Na2CaPaF8 (space group I-4m2) | r²SCAN | dNN(Pa–F): 2.31 angstrom | dNN(Ca–F): 2.36 angstrom | dNN(Na–F): 2.41 angstrom